## 4H-silicon carbide, substitutional Ir on the Si site (Ir_Si), 4H polytype, charge -1, spin 1, on the hexagonal site of Si, about Cs symmetry, nucleus: Si with 4 C at 1.84 to 1.89 Å, 3.12 Å from the atom with the most spin
HSE results
remark: the ground state is unsure; the isotropic part lacks core polarization
isotropic hyperfine constant a(²⁹Si): -11.6 MHz
²⁹Si dipolar hyperfine coupling T (A∥ = a_iso + 2T): -0.80 MHz

## OH-covered monoclinic HfO2(-111) (2.3 terminal OH nm⁻², 2.3 bridging OH nm⁻²), band of the Ta-Cl stretch of Cl bonded to Ta (one mode per cell) at the reacting site after the step O-H* + TaCl5 → O-TaCl4* + HCl, 1.3 nm² cell
r2SCAN+rVV10 results
remark: not checked against measurements; the product may have lower forms
IR intensity per cell with the field normal to the surface: 46 km/mol

## wurtzite AlN in P63mc, Ca on Al's site next to Zn on Al's site, charge 0, spin 1, about C1 symmetry, nucleus: Ca with 5 N at 2.17 to 2.82 Å, part of the defect, 2.23 Å from the atom with the most spin
r2SCAN on HSE06 geometries results
quadrupole coupling constant e²qQ/h of ⁴³Ca: -3.03 MHz
site spin magnetisation (Voronoi-cell integration): 0.079 electrons

## an extra Co atom in amorphous LaAlO3, Fermi level at mid-gap
PBEsol on r2SCAN geometries results
remark: not checked against measurements; a learned potential made the glass
equilibrium charge state: 2 e

## a-Ga-Zn-O (cation ratio Ga:Zn = 5:1), Ga atom (bonded to 5 O at 1.79 to 2.08 Å), defect-free, quenched sample 4
LAK on r2SCAN geometries results
remark: such values missed their lab check; a learned potential made the glass
⁷¹Ga NMR quadrupolar coupling parameter C_Q: -11.6 MHz

## amorphous In-Ga-Zn oxide (In:Ga:Zn = 2:1:2), O atom (bonded to 2 In and 1 Zn; 3.10 Å from the defect) at an O vacancy (charge +2; the missing O was bonded to 1 In, 1 Ga and 1 Zn; nearest metals Zn at 2.7 Å, Zn at 2.7 Å, Ga at 2.8 Å, In at 3.1 Å and Ga at 3.6 Å)
HSE06 on r2SCAN geometries results
remark: such values missed their lab check; a learned potential made the glass; includes a lasting rearrangement of the glass
C_Q(¹⁷O): 4.84 MHz

## HfN in Fm-3m, dissolved Cd, rich limits set by the pure elements or spontaneous vacancies, ignoring other compounds
r²SCAN results
remark: this method missed its lab check
Q (V_Hf mechanism, equilibrium, Hf-rich, from the most stable site): 5.21 eV
Q (V_N mechanism, equilibrium, Hf-rich, from the most stable site): 6.34 eV
Q (V_Hf mechanism, equilibrium, N-rich, from the most stable site): 4.32 eV
Q (V_N mechanism, equilibrium, N-rich, from the most stable site): 9.00 eV

## stibnite antimony(III) sulfide, substitutional B on the Sb site (B_Sb), on the 4c site with 6 S neighbours at a mean 2.84 Å
DD-RSH-CAM results
remark: a further charge may be stable; a lower state may be missing
lowest stable net charge: -2 e

## beta-Ga2O3 in C2/m, Be on Ga's site next to Be on Ga's site, charge -1, spin 1/2, on the Ga site with 4 O at a mean 1.84 Å and the Ga site with 4 O at a mean 1.84 Å, about Cs symmetry, nucleus: O with 3 Ga at 1.84 to 1.94 Å, 2.64 Å from the atom with the most spin
HSE results
smallest-magnitude principal value of the ¹⁷O hyperfine tensor: -3.99 MHz
¹⁷O principal hyperfine coupling constant (middle by magnitude): -4.05 MHz
largest-magnitude principal value of the ¹⁷O hyperfine tensor: -35.5 MHz
core correction A_1c to the ¹⁷O Fermi-contact hyperfine coupling: 8.64 MHz

## wurtzite gallium(III) nitride in P63mc, substitutional Mg on the Ga site next to substitutional Be on the Ga site (Mg_Ga–Be_Ga), charge -1, spin 1/2, about C1 symmetry, nucleus: Ga with 4 N at 1.94 to 1.96 Å, 3.43 Å from the atom with the most spin
HSE results
remark: the isotropic part lacks core polarization
isotropic hyperfine parameter a(⁶⁹Ga): -20.0 MHz
Ga-69 dipolar hyperfine constant A_dip (A∥ = A_iso + 2A_dip): 0.58 MHz

## Ruddlesden-Popper-type Ca3Hf2O7, (001) film at 0% biaxial strain, space group Cmc21, the ideal Ruddlesden-Popper cell's axes a ≤ b
GGA-PBEsol results
remark: the same calculation in r2SCAN+rVV10 missed its lab check; r2SCAN+rVV10 missed a lab check of how strain shifts anatase's soft mode
frequency of the soft mode polarized along a: 164 cm-1
ω_soft (E ∥ b): 164 cm-1
Δε_soft/ε_ion along a: 0.10
soft-mode dielectric strength normalised to the sum over all polar phonons (E ∥ b): 0.10

## extra C atom at an interstitial site near the amorphous Al2O3/amorphous InGaZn4O7 interface, 2.0 Å into the amorphous Al2O3 from interface 2, bonded to 1 Al + 2 O at charge +2, bonded to 2 Al + 1 O at charge 0
HSE results
remark: one site in one model; one charge is only metastable; not converged with the cell's size; this method missed its lab check; includes rebonding
ε_vert(0→+1) − E_VBM(a-InGaZn4O7): 0.62 eV
E_relax after vertical transition (0 → +1): 2.01 eV
mass-weighted displacement ΔQ between charge states +1 and 0: 5.5 amu^½ Å

## theta-aluminium oxide, interstitial H atom (H_i), net spin 0 μB at charge +1 and 1 μB at charge 0
HSE results
remark: one charge is never the lowest (negative U); from an extrapolated curve; such barriers missed their lab check, and real ones can be far lower
classical electron capture barrier at charge +1 from the configuration coordinate diagram: 0.37 eV
electron capture barrier from Marcus theory (initial charge state +1): 0.39 eV
Marcus barrier for hole capture in charge state 0: 0.26 eV

## LaF3(0001) slab, ligand transfer F* + ZrCl4 → Cl* + ZrFCl3, which hands Cl to a top La atom (originally bonded to 9 F), 1.33 nm² cell
r2SCAN+rVV10 results
zero-point correction to the activation barrier from the adsorbed state: -0.01 eV
ZPVE correction to the saddle-point energy relative to isolated reactants: 0.03 eV
ZPE contribution to the adsorption energy of the unreacted adsorbed state: 0.04 eV
zero-point vibrational energy correction to the overall reaction energy, separated reactants to separated products: 0.00 eV

## a Ga vacancy with added 2 H near the interface of amorphous Al2O3 on amorphous InGaZnO4, 2.2 Å into the amorphous InGaZnO4 from interface 1
HSE results
remark: one site in one model; a metastable level; the glass itself may hold the carrier; the passivant doesn't stay bonded at the defect; includes a wider rearrangement of the stack; an unsure charge correction; a broken-symmetry spin state; this method missed its lab check
(+5/+4) charge transition level above the VBM of amorphous InGaZnO4: 2.53 eV

## cubic nickel disilicide in Fm-3m, Sc diffusion by exchange with a vacancy, starting from Sc on Ni's site and a vacancy of Ni, whose lowest pair has Sc moved to Si's site
r²SCAN results
remark: this method missed its lab check; an upper bound
activation energy for diffusion with a frozen-in vacancy concentration: 1.79 eV

## amorphous In-Ga-Zn oxide (In:Ga:Zn = 2:1:1), In atom (bonded to 6 O; 3.96 Å from the defect) at interstitial H (charge +1; as a hydroxyl; nearest metals Zn at 2.5 Å, In at 2.6 Å, Zn at 2.7 Å, Ga at 2.9 Å and Zn at 2.9 Å)
LAK on r2SCAN geometries results
remark: such values missed their lab check, which had only other elements; a learned potential made the glass; includes a lasting rearrangement of the glass
indium-115 quadrupolar coupling C_Q: 37 MHz

## cubic gallium(III) arsenide, substitutional K on the Ga site (K_Ga)
r2SCAN with HSE06 band edges results
remark: unreliable, as a larger cell changes the relaxation energy greatly
Franck-Condon shift d_FC for capture of a hole by a center of charge -2: 0.34 eV

## P-4m2 phase of InAlP2 with beryllium substituted for 6.25% of its indium atoms (6.8×10²⁰ dopants per cm³), ordered alloy, periodic array of neutral dopants, at the undoped r2SCAN lattice, no spin-orbit coupling
TASK on r2SCAN geometries results
remark: not checked against measurements
free-hole-to-acceptor ratio p/N_A: 1

## P-4m2 phase of GaAlAs2 with cadmium substituted for 6.25% of its aluminum atoms (6.8×10²⁰ dopants per cm³), ordered alloy, periodic array of neutral dopants, at the undoped r2SCAN lattice, no spin-orbit coupling
HSE06 on r2SCAN geometries results
remark: not checked against measurements
free-hole-to-acceptor ratio p/N_A: 1
calculated forbidden energy gap of the dopant-free host: 1.825 eV

## the gas-phase protolysis Rh(CH2CHCH2)3 + CH3SH → Rh(CH2CHCH2)2(CH3S) + CH3CHCH2
r2SCAN-D4//ωB97X-D3(BJ) results
remark: the same calculation in ωB97M-V missed its lab check on transition metals' reaction enthalpies
reaction enthalpy ΔH_r (298 K): -20.6 kJ mol⁻¹

## the gas-phase protolysis Ti(CH3)2Cp2 + CH3OH → Ti(CH3O)(CH3)Cp2 + CH4
ωB97M-V//ωB97X-D3(BJ) results
remark: this method missed its lab check on transition metals' reaction enthalpies
reaction enthalpy ΔH_r (298 K): -145.8 kJ mol⁻¹
Gibbs free energy change for the reaction at 100 °C and 1 bar: -137.5 kJ mol⁻¹
Gibbs free energy change for the reaction at 200 °C and 1 bar: -135.0 kJ mol⁻¹
Gibbs free energy change for the reaction at 300 °C and 1 bar: -132.4 kJ mol⁻¹
Gibbs free energy change for the reaction at 400 °C and 1 bar: -129.7 kJ mol⁻¹

## the reaction Ru(CO)4* → Ru(CO)3* + CO* on Ru(0001) precovered with 3.9 CO per nm², 1.02 nm² cell
harmonic transition-state theory on r2SCAN+rVV10//rev-vdW-DF2 results
remark: the same calculation in rev-vdW-DF2 missed its lab check on clean surfaces' barriers; a ligand is bound by another atom than usual; an adsorbed state may be short-lived; the barrier may be far too high, as the top wasn't joined to the reactant; no saddle, as the path falls straight to the products; may be too fast, as any rise to the separated fragments isn't counted
log10 of the forward rate coefficient in s⁻¹ at 200 °C: 9.1
log10 of the forward rate coefficient in s⁻¹ at 300 °C: 10.0
log10 of the forward rate coefficient in s⁻¹ at 400 °C: 10.6

## Pd substituting for Al at the (211) twin boundary in θ-CuAl2, one solute atom per 0.74 nm²
r²SCAN results
remark: not checked against measurements
solute-induced change in the work of separation per solute atom in the Rice-Wang model, lowest-energy site on either fracture surface (negative = embrittling): -0.02 eV
change in work of separation per unit area (solute at its most stable site on either fracture surface): 0.00 J/m2
surface segregation energy from a substitutional site in bulk CuAl2, solute at its most stable site on either fracture surface (negative if bound): -0.72 eV